Calculated properties

Pb₂SbVO₆ in Pmm2, orthorhombic; GGA-PBEsol; electronic density of states near the Fermi level (within about 0.2 eV): 0.305 states/eV per atom; spin polarization P close to the Fermi level: 80.93 %; largest atomic spin magnetic moment: 1.128 Bohr magnetons
Fe₃Co₄ in R-3m, rhombohedral; r²SCAN+rVV10; electronic density of states near the Fermi level (within about 0.2 eV): 1.451 states/eV per atom
Ca₂PdO₂Cl₂ in I4/mmm, tetragonal; GGA-PBE (remark: doubtful); electronic density of states near the Fermi level (within about 0.2 eV): 0.267 states/eV per atom
PdNi₂Si₆ in I4/mmm, tetragonal, P = 4.5 GPa; revTPSS; electronic density of states near the Fermi level (within about 0.2 eV): 0.317 states/eV per atom
Ir₄InAlB₄ in C2/m, monoclinic; GGA-PBEsol; electronic density of states near the Fermi level (within about 0.2 eV): 0.162 states/eV per atom
Zr₂OsCu in P4/mmm, tetragonal, +0.8% uniaxial strain parallel to [110]; GGA-PBE (remark: doubtful: the differences between the cells may be largely numerical noise or rounding); electronic density of states near the Fermi level (within about 0.2 eV): 0.809 states/eV per atom; ⟨vF⟩: 3.227 10⁵ m/s
B2 ZrCu, biaxially strained by +0.75% in the (001) plane; TPSS; electronic density of states near the Fermi level (within about 0.2 eV): 1.369 states/eV per atom; ⟨vF⟩: 2.983 10⁵ m/s
B2 VFe, biaxially strained by -1.5% in the (001) plane; LDA; electronic density of states near the Fermi level (within about 0.2 eV): 1.508 states/eV per atom; ⟨vF⟩: 2.542 10⁵ m/s; spin polarization P close to the Fermi level: 53.87 %; largest atomic spin magnetic moment: 0.692 Bohr magnetons; vs experiment: unstrained VFe (CsCl type, ordered, Pm-3m): ordered moment 1.14 μB (for Fe, approximate, derived from sublattice moments of 80% ordered sample)
TiSi2-type TiGe₂; LDA; electronic density of states near the Fermi level (within about 0.2 eV): 0.358 states/eV per atom
NiRu in Pm-3m, cubic, lattice fixed to that of NiAl; GGA-PBE; electronic density of states near the Fermi level (within about 0.2 eV): 1.162 states/eV per atom; ⟨vF⟩: 4.182 10⁵ m/s; largest atomic spin magnetic moment: 0.000 Bohr magnetons
Mg₂PdZn in P4/mmm, tetragonal, -3% uniaxial strain parallel to [110]; LDA; electronic density of states near the Fermi level (within about 0.2 eV): 0.322 states/eV per atom; stress along the uniaxial loading direction (positive for tension): -2.056 GPa
ZrRuSi2 in P4/mmm; GGA-PBE; electronic density of states near the Fermi level (within about 0.2 eV): 0.544 states/eV per atom; ⟨vF⟩: 5.021 10⁵ m/s
PbSiAs2 in P3m1; GGA-PBE; electronic density of states near the Fermi level (within about 0.2 eV): 0.286 states/eV per atom; ⟨vF⟩: 6.713 10⁵ m/s
Ti₃SiO₄ in Imm2, orthorhombic; GFN1-xTB (tight binding); electronic density of states near the Fermi level (within about 0.2 eV): 0.772 states/eV per atom
TaPbS₂ in P6₃/mmc, hexagonal; GGA-PBEsol; electronic density of states near the Fermi level (within about 0.2 eV): 0.313 states/eV per atom
RuIr in Cmmm, orthorhombic; GGA-PBEsol; electronic density of states near the Fermi level (within about 0.2 eV): 1.575 states/eV per atom; ⟨vF⟩: 4.587 10⁵ m/s; spin polarization P close to the Fermi level: -21.86 %; largest atomic spin magnetic moment: 0.572 Bohr magnetons
TiCrO₂Br₂ in Pmm2, orthorhombic; r²SCAN+rVV10; electronic density of states near the Fermi level (within about 0.2 eV): 0.481 states/eV per atom; spin polarization P close to the Fermi level: 100 %; largest atomic spin magnetic moment: 2.638 Bohr magnetons
TiMoAlC in P-3m1, trigonal; PBE+rVV10L; electronic density of states near the Fermi level (within about 0.2 eV): 0.305 states/eV per atom
Sn in Ia-3; r²SCAN; electronic density of states near the Fermi level (within about 0.2 eV): 0.218 states/eV per atom; ΔE relative to P63/mmc: 82.64 meV atom⁻¹
Ga in I-43d; LDA; electronic density of states near the Fermi level (within about 0.2 eV): 0.405 states/eV per atom
CaZn₂ in P6/mmm, hexagonal, biaxially strained by +2% in the (0001) plane; GGA-PBE; electronic density of states near the Fermi level (within about 0.2 eV): 0.665 states/eV per atom; ⟨vF⟩: 5.508 10⁵ m/s; average in-plane stress (tensile positive): 1.694 GPa
Hf₃NbN₄ in Pm-3m, cubic; rev-vdW-DF2; electronic density of states near the Fermi level (within about 0.2 eV): 0.403 states/eV per atom
Ga₃AlN₃P in P3m1, trigonal, biaxially strained by +1.5% in the (0001) plane; GGA-PBE; electronic density of states near the Fermi level (within about 0.2 eV): 0.060 states/eV per atom; strain energy: 4.966 meV atom⁻¹; average in-plane stress (tensile positive): 3.778 GPa
TaZrCN in R3m, rhombohedral; LDA (VWN); electronic density of states near the Fermi level (within about 0.2 eV): 0.298 states/eV per atom; ⟨vF⟩: 7.601 10⁵ m/s